First-principles data

formula	space group	system	functional	remark	result
isolated neutral N–Cs atom pair	-	lowest electronic state found, relative to the separate atoms	scalar-relativistic Hartree-Fock	not checked against measurements	interaction energy (0.5 Å apart) 797.3 eV; interaction energy (0.6 Å apart) 459.9 eV; interaction energy (0.7 Å apart) 283.7 eV; interaction energy (0.8 Å apart) 182.2 eV; interaction energy (0.9 Å apart) 117.5 eV; interaction energy (1 Å apart) 74.36 eV
(2H)_O in low-density a-InGaZnO<sub>4</sub> (density 4.75 g/cm³)	-	-	DD-PBE0	a learned potential made the glass; not checked against measurements	standard deviation over sites of the reaction energy per H of filling the vacancy from H2 gas (charge 0 when empty and 0 when filled, Fermi level at the conduction band minimum) 0.23 eV; standard deviation over sites of the reaction energy per H of filling the vacancy from H2 gas (charge +2 when empty and 0 when filled, Fermi level at the conduction band minimum) 0.38 eV
monoclinic HfO2	P21/c	Sn on Hf's site, neutral, 1e20 defects/cm³	PBEsol (partly with r2SCAN force constants) + T-matrix and Boltzmann transport	the same calculation in r2SCAN missed its lab check; the host's anharmonic force constants fit less well than usual	mean phonon-defect scattering rate from the force-constant change alone (1.5 THz) 0.96 ns⁻¹; mean phonon-defect scattering rate from the force-constant change alone (2 THz) 3.8 ns⁻¹; mean phonon-defect scattering rate from the force-constant change alone (3 THz) 13 ns⁻¹; mean phonon-defect scattering rate from the force-constant change alone (4 THz) 11 ns⁻¹; mean phonon-defect scattering rate from the force-constant change alone (6 THz) 10 ns⁻¹; mean phonon-defect scattering rate from the force-constant change alone (8 THz) 22 ns⁻¹
the reaction cyclo[CH(O)CHCHCHCHCH]* → C6H6* + O* on Ru(0001)	-	-	harmonic transition-state theory on rev-vdW-DF2	this method missed its lab check on barriers	log10 of the forward rate constant in s⁻¹ (200 °C) 8.2; log10 of the forward rate constant in s⁻¹ (300 °C) 9.1; log10 of the forward rate constant in s⁻¹ (400 °C) 9.7; log10 of the backward rate constant in s⁻¹ (300 °C, per site at unit coverages) -4.0
GaAs	F-43m	in shear on (111) along [-1-12], other stresses relaxed	RPBE	the same calculation in r2SCAN missed its lab check	ideal shear strength (first peak of the true stress) 8.13 GPa
hydroxylated α-Al<sub>2</sub>O<sub>3</sub> (0001) facet with bridge-bonded OH at a surface concentration of 15.3/nm²	-	O atom (in CH3O3S, which has no bond to the surface; bonded to S; accepting 2 H bonds from O) of reacted MeSO3H (split into CH3O3S (with no bond to the surface) and H (on O)), coverage 0.73 per nm²	r2SCAN ΔSCF on r2SCAN+rVV10 geometries	its lab check passed, but had no case like this; other products may be lower	core-level O 1s binding energy (from the vacuum level of the adsorbate-free surface, calibrated to one measured line) 536.14 eV; core-level O 1s binding-energy shift (relative to the substrate's own line) 1.90 eV; initial-state part of the O 1s shift (relative to the substrate's own line) 1.40 eV; final-state (screening) part of the O 1s shift (relative to the substrate's own line) 0.50 eV
I⁻ + Li channel in DEA to gaseous LiI	-	-	r2SCAN-D4//ωB97X-D3(BJ)	not checked against measurements	thermochemical threshold energy at 0 K 0.47 eV
an isolated pair of neutral B and Ca atoms	-	lowest electronic state found, relative to the separate atoms	scalar-relativistic ωB97M-V	not checked against measurements	interaction energy (0.1 Å apart) 7535.4 eV; interaction energy (0.125 Å apart) 5308.8 eV; interaction energy (0.15 Å apart) 3938.7 eV; interaction energy (0.2 Å apart) 2375.2 eV; interaction energy (0.25 Å apart) 1523.7 eV; interaction energy (0.3 Å apart) 1016.8 eV
zinc blende AlAs	-	B in an interstitial position	r2SCAN with HSE06 band edges	a lower state may be missing; such peaks were too low in GaN	emission peak if radiative (hole capture at charge 0) 0.90 eV
the reaction Pt(CH3)(cod)* → Pt(CH3)* + cod* on Si-terminated PtSi(011) (axes b < a < c)	-	cod: 1,5-cyclooctadiene	optB88-vdW//rev-vdW-DF2	this method puts whole depositions too far uphill	reaction energy (each species adsorbed separately) -0.35 eV
surface reaction CH<sub>3</sub>(ads) + O(ads) → CH<sub>2</sub>(ads) + OH(ads) on Ir(211)	-	-	optB88-vdW//rev-vdW-DF2	the same calculation in rev-vdW-DF2 missed its lab check	activation barrier from the separately adsorbed reactants 1.53 eV
a shorted capacitor of wurtzite GaN (0001) between CoAl(110) electrodes	-	8 cation planes thick, CsCl-type CoAl strained to fit the film, abrupt single-domain model, planes counted from the interface that the polarization points away from	r2SCAN+rVV10	not checked against measurements	mean cation Bader charge in cation plane 1 1.58 e; mean cation Bader charge in cation plane 2 1.62 e; mean cation Bader charge in cation plane 3 1.62 e; mean cation Bader charge in cation plane 4 1.62 e; mean cation Bader charge in cation plane 5 1.62 e; mean cation Bader charge in cation plane 6 1.62 e